Simulation summary

Crystal & System & Method & Remark & Result \\
\hline
bare Cu(111) & reaction [C8H20NSi]* + Ru(EtCp)2 → EtCp* + [C8H20NSi]Ru(EtCp)* (Ru(EtCp)2 = bis(ethylcyclopentadienyl)ruthenium) at a full inhibitor layer of butyl(dimethylamino)dimethylsilane (bound by SiMe2(nBu)(NMe2) → SiC8H20N* + ½ H2; 1.3 per nm²), 1.48 nm² cell, gas at 10 Pa & transition-state theory on r2SCAN+rVV10 & not checked against measurements; an unconfirmed saddle; with estimated vibrations & log10 of the prefactor of the reaction from the adsorbed state in s⁻¹ at 250 °C 13.9; log10(k/s⁻¹) from the adsorbed state at 250 °C -11.9 \\
clean ruthenium (0001) surface & reaction MoO2(acac)2 → MoO2(acac)* + acac* (MoO2(acac)2 = bis(acetylacetonato)dioxomolybdenum), 1.57 nm² supercell, gas pressure 10 Pa & transition-state theory on r2SCAN+rVV10 & this method missed its lab check on sticking probabilities; a bond of the adsorbed molecule is much longer than in the gas; a higher saddle may lie on the way; an unconfirmed saddle; with estimated vibrations & log10 of the prefactor of the reaction from the adsorbed state in s⁻¹ at 250 °C 13.7; log10(k/s⁻¹) from the adsorbed state at 250 °C 8.4 \\
amorphous SiO$_{2}$ with 4.1 OH/nm² & reaction O-[C3H9Si]* + Co(iPr-amd)2 → O-Co(iPr-amd)* + [C3H9Si]iPr-amd (Co(iPr-amd)2 = bis(N,N'-diisopropylacetamidinato)cobalt) at a full inhibitor layer of (dimethylamino)trimethylsilane (bound by SiMe3(NMe2) + H* → SiC3H9* + C2H7N; 2.8 per nm²), 1.45 nm² supercell, gas pressure 10 Pa & transition-state theory on r2SCAN+rVV10 & not checked against measurements; a higher saddle may lie on the way; from a constrained structure, not a true saddle; one patch of a glass that a learned potential made; the slab has a lower form; with estimated vibrations & log10 of the prefactor of the reaction from the adsorbed state in s⁻¹ at 250 °C 8.1; log10(k/s⁻¹) from the adsorbed state at 250 °C -19.4 \\
amorphous HfO$_{2}$ with 6.7 OH/nm² & reaction GaCl3 → GaCl2* + Cl* at a full inhibitor layer of (dimethylamino)trimethylsilane (bound by SiMe3(NMe2) + H* → SiC3H9* + C2H7N; 2.5 per nm²), less one molecule per cell,, 1.19 nm² supercell, gas pressure 10 Pa & transition-state theory on r2SCAN+rVV10 & not checked against measurements; from a constrained structure, not a true saddle; one patch of a glass that a learned potential made; with estimated vibrations & log10 of the prefactor of the reaction from the adsorbed state in s⁻¹ at 250 °C 13.1 \\
clean tungsten (110) surface & reaction MoOF4 → MoF4* + O* at a full inhibitor layer of butanethiol (bound by BuSH → C4H9S* + ½ H2; 6.1 per nm²), 1.48 nm² supercell, gas pressure 10 Pa & transition-state theory on r2SCAN+rVV10 & not checked against measurements; from a constrained structure, not a true saddle; the adsorbed precursor is ionized, so this holds only at about one per cell; the inhibitors move aside, over an unknown barrier; the top may be a constrained point on the way into the layer; with estimated vibrations & log10 of the prefactor of the reaction from the adsorbed state in s⁻¹ at 400 °C 12.2; log10(k/s⁻¹) from the adsorbed state at 400 °C -0.2 \\
hydroxylated monoclinic ZrO2(-111), with 4.5 bridging OH per nm², carrying the product of O-H* + MoOF4 → O-MoOF3* + HF & reaction MoOF3* + H2 → MoHF3(OH)*, 1.33 nm² cell, gas at 10 Pa & transition-state theory on r2SCAN+rVV10 & not checked against measurements; includes a rearrangement of the surface; with estimated vibrations & log10 of the prefactor of the reaction from the adsorbed state in s⁻¹ at 250 °C 12.0; log10(k/s⁻¹) from the adsorbed state at 250 °C -1.2 \\
bare (100) face of TiC & reaction [C4H9S]* + Ru(tmm)(CO)3 → [C4H9S]Ru(tmm)(CO)2* + CO (Ru(tmm)(CO)3 = tricarbonyl(trimethylenemethane)ruthenium) at a full inhibitor layer of butanethiol (bound by BuSH → C4H9S* + H*; 2.5 per nm²), 1.21 nm² supercell, gas pressure 10 Pa & transition-state theory on r2SCAN+rVV10 & not checked against measurements; a spectator ligand has slipped on or left its metal; from a constrained structure, not a true saddle; with estimated vibrations & log10 of the prefactor of the reaction from the adsorbed state in s⁻¹ at 250 °C 10.7; log10(k/s⁻¹) from the adsorbed state at 250 °C -6.5 \\
disordered RuO2 layer on Ru(0001), with 3.8 OH per nm² (a model of ruthenium's native oxide), carrying the product of O-H* + MoO2Br2 → O-MoO2Br* + HBr & reaction MoO2Br* + H2 → MoHOBr(OH)*, 1.57 nm² supercell, gas pressure 10 Pa & transition-state theory on r2SCAN+rVV10 & not checked against measurements; one patch of a glass that a learned potential made; with estimated vibrations & log10 of the prefactor of the reaction from the adsorbed state in s⁻¹ at 250 °C 10.2; log10(k/s⁻¹) from the adsorbed state at 250 °C -1.3 \\
β-Si3N4(0001) with 6.0 Cl and 6.0 NH per nm² & reaction Cl* + MoF6 → F* + MoF5Cl, 1.50 nm² cell, gas at 10 Pa & transition-state theory on r2SCAN+rVV10 & this method missed its lab check on sticking probabilities; with estimated vibrations & log10 of the prefactor of the reaction from the adsorbed state in s⁻¹ at 250 °C 10.9; log10(k/s⁻¹) from the adsorbed state at 250 °C -5.4 \\
Mo(110)-(2×1)-O (0.5 ML, threefold hollow sites) & reaction Ru(tmm)(CO)3 → Ru(tmm)(CO)2* + CO* (Ru(tmm)(CO)3 = tricarbonyl(trimethylenemethane)ruthenium), 1.12 nm² supercell, gas pressure 10 Pa & transition-state theory on r2SCAN+rVV10 & this method missed its lab check on sticking probabilities; a lower, reacted state exists & log10 of the prefactor of the reaction from the adsorbed state in s⁻¹ at 250 °C 13.8; log10(k/s⁻¹) from the adsorbed state at 250 °C 8.1 \\
Si(100)-(2×1) with two H per dimer, one on each dimer atom & reaction Si-H* + MoO2(acac)2 → Si-MoO2(acac)* + Hacac (MoO2(acac)2 = bis(acetylacetonato)dioxomolybdenum), 2.36 nm² supercell, gas pressure 10 Pa & transition-state theory on r2SCAN+rVV10 & this method missed its lab check on sticking probabilities; with estimated vibrations & log10 of the prefactor of the reaction from the adsorbed state in s⁻¹ at 250 °C 11.5; log10(k/s⁻¹) from the adsorbed state at 250 °C -8.3 \\
amorphous Al$_{2}$O$_{3}$ bearing 7.2 fluorine atoms per square nanometer & reaction Hf(MeCp)2Me(OMe) → Hf(MeCp)2(OMe)* + Me* (Hf(MeCp)2Me(OMe) = methoxo(methyl)bis(methylcyclopentadienyl)hafnium), 2.22 nm² supercell, gas pressure 10 Pa & transition-state theory on r2SCAN+rVV10 & this method missed its lab check on sticking probabilities; a lower path may exist; a structure isn't fully relaxed; one patch of a glass that a learned potential made; the slab has a lower form; with estimated vibrations & log10 of the prefactor of the reaction from the adsorbed state in s⁻¹ at 250 °C 13.2; log10(k/s⁻¹) from the adsorbed state at 250 °C -3.5 \\
clean rhodium (111) surface & reaction MoO2Cl2 → MoOCl2* + O* at a full inhibitor layer of aniline (bound by aniline → C6H6N* + ½ H2; 3.0 per nm²), 0.99 nm² supercell, gas pressure 10 Pa & transition-state theory on r2SCAN+rVV10 & not checked against measurements; an unconfirmed saddle; r2SCAN+rVV10's magnetism here may be an artefact; with estimated vibrations & log10 of the prefactor of the reaction from the adsorbed state in s⁻¹ at 400 °C 13.2; log10(k/s⁻¹) from the adsorbed state at 400 °C 2.1 \\
amorphous MoO3 with 4.1 OH per nm² (a model of molybdenum's native oxide) & reaction Ru(tmm)(CO)3 → Ru(tmm)(CO)2* + CO (Ru(tmm)(CO)3 = tricarbonyl(trimethylenemethane)ruthenium) at a full inhibitor layer of ethanol (bound by EtOH + OH* → C2H5O* + H2O; 3.4 per nm²), less one molecule per cell,, 1.46 nm² cell, gas at 10 Pa & transition-state theory on r2SCAN+rVV10 & not checked against measurements; from a constrained structure, not a true saddle; one patch of a glass that a learned potential made; with estimated vibrations & log10 of the prefactor of the reaction from the adsorbed state in s⁻¹ at 250 °C 14.0; log10(k/s⁻¹) from the adsorbed state at 250 °C -1.2 \\
clean platinum (111) surface & reaction [C4H7O]* + Ru(tmm)(CO)3 → [C4H7O]Ru(tmm)(CO)2* + CO (Ru(tmm)(CO)3 = tricarbonyl(trimethylenemethane)ruthenium) at a full inhibitor layer of butanal (bound by butanal → C4H7O* + ½ H2; 5.4 per nm²), 1.67 nm² supercell, gas pressure 10 Pa & transition-state theory on r2SCAN+rVV10 & not checked against measurements; from a constrained structure, not a true saddle; the reference layer relaxed to a lower form; with estimated vibrations & log10 of the prefactor of the reaction from the adsorbed state in s⁻¹ at 250 °C 11.8; log10(k/s⁻¹) from the adsorbed state at 250 °C -28.0 \\
w-CoO(0001) with a bridging OH density of 5.7 × 10¹⁴ cm⁻² (Co native oxide model) & reaction O-H* + Ru(tmm)(CO)3 → O-Ru(CO)3(tmm·H)* (Ru(tmm)(CO)3 = tricarbonyl(trimethylenemethane)ruthenium) at a full inhibitor layer of ethanol (bound by EtOH + OH* → C2H5O* + H2O; 5.7 per nm²), less one molecule per cell,, 1.40 nm² supercell, gas pressure 10 Pa & transition-state theory on r2SCAN+rVV10 & not checked against measurements; a higher saddle may lie on the way; from a constrained structure, not a true saddle; the constraint may raise the top; with estimated vibrations & log10 of the prefactor of the reaction from the adsorbed state in s⁻¹ at 250 °C 12.9; log10(k/s⁻¹) from the adsorbed state at 250 °C -13.3 \\
bare TiN(100) & reaction Mo(cht)(CO)3 → C10H7MoO3* + H* (by C-H scission, on the surface's metal atoms; Mo(cht)(CO)3 = tricarbonyl(cycloheptatriene)molybdenum) at a full inhibitor layer of aniline (bound by aniline → C6H6N* + ½ H2; 4.5 per nm²), less one molecule per cell,, 1.78 nm² cell, gas at 10 Pa & transition-state theory on r2SCAN+rVV10 & not checked against measurements; its electronic state is in doubt; with estimated vibrations & log10 of the prefactor of the reaction from the adsorbed state in s⁻¹ at 250 °C 10.8 \\
H-terminated Si$_{0.5}$Ge$_{0.5}$(100)-(2×1) (one H per dimer atom) & reaction PH2(tBu) → PH2* + tBu* (opening one of the surface's Si-Ge bonds; PH2(tBu) = (tert-butyl)phosphine), 1.22 nm² supercell, gas pressure 10 Pa & transition-state theory on r2SCAN+rVV10 & this method missed its lab check on sticking probabilities; a lower path may exist; one random arrangement of the alloy; with estimated vibrations & log10 of the prefactor of the reaction from the adsorbed state in s⁻¹ at 250 °C 12.0; log10(k/s⁻¹) from the adsorbed state at 250 °C -7.8 \\
AlN(0001) surface (3/4 ML NH$_{2}$ + 1/4 ML NH$_{3}$ atop Al) bearing N-MoOCl$_{3}$* formed from N-H* and MoOCl$_{4}$ with release of HCl & reaction MoOCl3* + H2 → MoHOCl2* + HCl, 1.00 nm² supercell, gas pressure 10 Pa & transition-state theory on r2SCAN+rVV10 & not checked against measurements; the polar slab has an unscreened field; the precursor's own reaction is doubtful & log10 of the prefactor of the reaction from the adsorbed state in s⁻¹ at 250 °C 10.7; base-10 logarithm of the reverse rate coefficient in s⁻¹ at 250 °C 8.4; Arrhenius activation energy for desorption of the gaseous product at 250 °C 0.40 eV \\
model native oxide of W: a-WO$_{3}$, 4.1 OH nm⁻² & reaction O-H* + MoCl5 → O-MoCl4* + HCl at a full inhibitor layer of acetic acid (bound by AcOH + OH* → C2H3O2* + H2O; 3.4 per nm²), less one molecule per cell,, 1.46 nm² supercell, gas pressure 10 Pa & transition-state theory on r2SCAN+rVV10 & not checked against measurements; an unconfirmed saddle; may be too low, as electrons probably enter the slab's coarsely sampled conduction band; one patch of a glass that a learned potential made; with estimated vibrations & log10 of the prefactor of the reaction from the adsorbed state in s⁻¹ at 400 °C 13.2; log10(k/s⁻¹) from the adsorbed state at 400 °C 2.4 \\
amorphous Si$_{2}$N$_{2}$O with surface coverages of 1.7 nm⁻² for NH$_{2}$, 3.4 nm⁻² for OH and 3.4 nm⁻² for NH & reaction N-H* + Ru(PhEt)(Et-chd) → N-Ru(PhEt)(Et-chd·H)* (Ru(PhEt)(Et-chd) = (1-ethyl-1,4-cyclohexadiene)(ethylbenzene)ruthenium), 1.18 nm² supercell, gas pressure 10 Pa & transition-state theory on r2SCAN+rVV10 & this method missed its lab check on sticking probabilities; a lower path may exist; its edge-sharing tetrahedra may be unusually reactive; one patch of a glass that a learned potential made; the slab has a lower form; with estimated vibrations & log10 of the prefactor of the reaction from the adsorbed state in s⁻¹ at 250 °C 12.1; log10(k/s⁻¹) from the adsorbed state at 250 °C -4.6 \\